Computed values

| crystal | symmetry | theory | remark | net magnetic moment μ [μB/atom] |
|---|---|---|---|---|
| ScNi2CuZn2 | P6/mmm | r2SCAN | - | 0.0 |
| NaZnF₃ (sodium trifluorozincate) | Im3̄ | r2SCAN | - | 0.0 |
| Mg₂Nb₃B₄O₃ | P3̄m1 | PBE | - | 0.0 |
| GdCo₃Be₂ | P6/mmm | r2SCAN | - | 0.8 |
| K₂MnIrO₆ | Fm3̄m | PBE | - | 0.1 |
| MgMn₃Sb₂ | P4/nmm | r2SCAN | - | 0.5 |
| Pd2SeI2 | I41/amd | r2SCAN | - | 0.0 |
| TiFe₂P | Fm3̄m | r2SCAN | - | 0.0 |
| Bi2MoO6 | I-42m | r2SCAN | - | 0.0 |
| half-Heusler HfRhSb | F-43m | r2SCAN | - | 0.0 |
| Ce₃U₂O₁₀ | Immm | r²SCAN+U | the magnetic order is undecided | 0.3 |
| MgCoNi | Amm2 | r2SCAN | - | 0.7 |
| NiSnWO₆ | P312 | r²SCAN+U | - | 0.0 |
| ThMg₂ | I4/mmm | r2SCAN | - | 0.0 |
| K₂NbVCl₆ | C2/m | r²SCAN+U+rVV10 | - | 0.0 |
| K₄AuTlSn₃ | P1 | r2SCAN | - | 0.0 |